Simulation summary

Formula & Symmetry & System & Theory & Remark & Result \\
\hline
Br2 Cl2 In2 Pb1 & C2/m & (001)-plane biaxial strain: +1.2% & r2SCAN+rVV10 & - & longest distance from Pb to its first shell of neighbours 3.007 Å; strain normal to the (001) plane -3.475 % \\
ordered Cd0.5Zn0.5PbO2 & Imm2 & at 5 GPa & r2SCAN & - & longest distance from Pb to its first shell of neighbours 2.319 Å; change in volume -16.18 % \\
PbTi2SnO6 & Amm2 & -0.5% uniaxial strain along [100] & HSE06 & - & longest distance from Pb to its first shell of neighbours 2.704 Å; mean transverse strain 0.269 % \\
Pb7 S6 Se2 Sn1 & P2/m & (100)-plane biaxial strain: +3% & HSE06 & - & longest distance from Pb to its first shell of neighbours 3.101 Å; strain normal to the (100) plane -1.985 % \\
Pb2SnS3 & Pmmn & -0.5% biaxial strain in the (001) plane & HSE06 & - & longest distance from Pb to its first shell of neighbours 3.328 Å; strain normal to the (001) plane -0.051 % \\
Pb2 S2 Se1 Zn1 & Cmc2_1 & (001)-plane biaxial strain: -1% & r2SCAN & - & longest distance from Pb to its first shell of neighbours 3.572 Å; strain normal to the (001) plane 0.776 % \\
Nb6 Pb1 S16 & Amm2 & at 4 GPa & r2SCAN & - & longest distance from Pb to its first shell of neighbours 3.104 Å; change in volume -6.869 % \\
Hg1 Pb5 S6 & C2/m & (001)-plane biaxial strain: -0.8% & HSE06 & - & longest distance from Pb to its first shell of neighbours 3.144 Å; strain normal to the (001) plane 0.845 % \\
Ge1 Mg1 Pb2 Te4 & Cmmm & at 4 GPa & r2SCAN & - & longest distance from Pb to its first shell of neighbours 3.073 Å; change in volume -7.339 % \\
Ge1 O8 Pb5 & P-1 & (001)-plane biaxial strain: +2% & r2SCAN+rVV10 & - & longest distance from Pb to its first shell of neighbours 2.493 Å; strain normal to the (001) plane -2.241 % \\
cesium lead bromide & Cmcm & +2% axial strain in the [100] direction & HSE06 & - & longest distance from Pb to its first shell of neighbours 3.086 Å; mean transverse strain -0.591 % \\
MnPb4 & Fmmm & -1% biaxial strain in the (001) plane & r2SCAN & not the ground state & longest distance from Pb to its first shell of neighbours 3.462 Å; strain normal to the (001) plane 0.447 % \\
Pb6 S2 Se1 Te3 & Pmmm & (001)-plane biaxial strain: -1.5% & HSE06 & - & longest distance from Pb to its first shell of neighbours 3.212 Å; strain normal to the (001) plane 1.020 % \\
lead iron tantalate & Pmm2 & - & r2SCAN & not the ground state & longest distance from Pb to its first shell of neighbours 3.217 Å \\
ludlockite PbFe4As10O22 & - & (001)-plane biaxial strain: -1% & r2SCAN+rVV10 & not the ground state & longest distance from Pb to its first shell of neighbours 2.919 Å \\
Pb2Ge3C & Cm & at 8 GPa & r2SCAN & - & longest distance from Pb to its first shell of neighbours 2.317 Å; change in volume -9.763 % \\